Calculated properties

According to harmonic transition-state theory on RPBE//rev-vdW-DF2, the reaction MoO2Cl2* → MoO2Cl* + Cl* on Mo(110) precovered with 10.7 H per nm² (1.12 nm² cell) (remark: the layer rearranges into a higher form than its reference, and a lower one may exist; it may split as it lands; may be too fast, as any rise to the separated fragments isn't counted) has a log10(k1/s⁻¹), forward step, T = 200 °C of 10.6, a log10(k1/s⁻¹), forward step, T = 300 °C of 11.0 and a log10(k1/s⁻¹), forward step, T = 400 °C of 11.3.
According to B3LYP-D4/C-PCM, the second intermediate in the aqueous cleavage of the Si-O bond of SiF3-OSi(CH3)3 (a cluster model of a silylated oxide or low-k film) by water (3 further explicit waters, in pure water, associative path; at this point: adduct) has a Si-O bond distance (bond to the leaving group) of 1.653 Å.
At the r2SCAN molecular dynamics level, the recoil ejection of Si(OH) from the surface of β-Si3N4(0001) covered with OH (6.0 nm⁻²) and NH (6.0 nm⁻²) (Si(OH) launched as a whole with 22.09 eV along the outward normal, its Si having 3 bonds to surface N and lying 1.31 Å below the outermost atom, 1.50 nm² surface cell, T = 0 K, single trajectory) shows a max. displacement in the slab as the Si(OH) group gets clear of 1.26 Å.
According to harmonic transition-state theory on r2SCAN+rVV10//rev-vdW-DF2, the CHNH* fragmentation step giving CH* + NH* on a Ti5Si3(0001) slab with an Si/Ti mixed termination (remark: the same calculation in rev-vdW-DF2 missed its lab check on barriers; run without spin, with rev-vdW-DF2's change with spin added; the program warned about an electronic state) has a log10(k1/s⁻¹), forward step, T = 200 °C of 3.1, a log10(k1/s⁻¹), forward step, T = 300 °C of 4.9, a log10(k1/s⁻¹), forward step, T = 400 °C of 6.2 and a log10 of the reverse rate constant in s⁻¹ at 300 °C, per site at unit coverages of -8.2.
According to r2SCAN+rVV10, an inhibitor layer of chlorotrimethylsilane (bound by SiMe3Cl + H* → SiC3H9* + HCl) on methylated amorphous SiO2 with 2.8 × 10¹⁴ Si-CH3/cm² and 1.4 × 10¹⁴ OH/cm² (SiOCH model) (A = 1.45 nm² per cell) (remark: this method missed its lab check on layers' densities and losses; another form might fill its gaps; one patch of a glass that a learned potential made; the slab may have a lower form; this layer may not form) has a reaction energy per newly adsorbed molecule as the surface density rises from 0 to 0.7 molecules/nm² of -0.29 eV and a reaction energy per newly adsorbed molecule as the surface density rises from 0.7 to 1.4 molecules/nm² of 0.93 eV.
At the scalar-relativistic PBE0 level, the Fe + Se system (two neutral atoms in free space) (head-on impact, CM-frame energies, lowest electronic state obtained) (remark: not checked against measurements) shows a distance of closest approach r0 at E = 1000 eV of 0.557 Å and a distance of closest approach r0 at E = 3000 eV of 0.3895 Å.
At the HSE06 + Boltzmann transport with a constant mean free path level, La4Si4I3 [C2/m, monoclinic] (r²SCAN geometry, b < c < a setting) (remark: not checked against measurements; without dispersion, so weakly bound layers or chains may lie too far apart) shows a transverse orbital magnetoresistance Δρ/ρ at Bλ = 100 T nm (averaged over three axes) of 5.2 %, a transverse orbital magnetoresistance Δρ/ρ at Bλ = 1000 T nm (averaged over three axes) of 120 %, an ordinary (orbital) longitudinal magnetoresistance averaged over three axes at a field–mean-free-path product of 100 T nm of 3.4 % and an ordinary (orbital) longitudinal magnetoresistance averaged over three axes at a field–mean-free-path product of 1000 T nm of 45 %.
According to r2SCAN+rVV10, layered hexagonal Al0.67Sc0.33N doped with 8.33 cat% B, held flat (pinned to the wurtzite polymorph's (0001) surface mesh, biaxial in-plane strain of -1%, cation disorder from a single Al28Sc16B4N48 SQS) (remark: not checked against measurements) has an energy relative to the wz film of 227.3 meV per formula unit.
According to r²SCAN, an O atom (neighbours Ga at 1.82 Å (which has 4 O), Ga at 1.87 Å (5 O), Zn at 2.01 Å (5 O); 3.31 Å from the defect) at an O vacancy (charge +2; the missing O was bonded to 1 In, 1 Ga and 1 Zn; nearest metals In at 2.4 Å, Zn at 2.4 Å, Ga at 3.2 Å, Ga at 3.3 Å and In at 3.4 Å) in In-Ga-Zn oxide (amorphous, 1:3:2 metal atomic ratio) (remark: not checked against measurements; a learned potential made the glass; includes a lasting rearrangement of the glass; without the cell's charged background, about 0.2 eV higher per unit of positive charge; with the core hole its sign may differ) has a ΔEB(O 1s, initial state) with respect to the pristine-film O average of -0.52 eV and a defect-induced initial-state shift in the O 1s binding energy of the same atom of -0.92 eV.
According to HSE06+D3(BJ)//r2SCAN+rVV10, one Au atom adsorbed on the bare (0001) surface of α-Al2O3 (unreacted adsorbed state) (remark: the same calculation in r2SCAN+rVV10 missed its lab check) has an E_bind vs. free atom (> 0 if bound) of 0.96 eV.
According to HSE06//r2SCAN+rVV10, Si(110), with one H on each top Si atom, after adsorbing 0.8 HCl per nm² (1.25 nm² cell) (remark: a rebuilt layer, which a real surface needn't reach; r2SCAN+rVV10 missed its lab check on level shifts) has a vacuum-level shift ΔE_vac from the unmodified surface, with the slab-interior potential as reference of 0.22 eV.
At the RPBE//rev-vdW-DF2 level, SiCl adsorbed on Co/Si-terminated CoSi(100) precovered with 10.2 O per nm² (1.17 nm² cell) (remark: the same calculation in rev-vdW-DF2 missed its lab check on clean surfaces; the surface itself rearranges; the layer rearranges into a lower form than its reference; an adsorbed state may be short-lived; the layer has a lower arrangement that the search missed; may include a further rebuilding of the surface) shows a formation energy E_f with respect to gaseous SiH4, HCl and H2 of -1.08 eV and a ΔE_ads relative to the clean surface (positive = weaker adsorption) of -0.25 eV.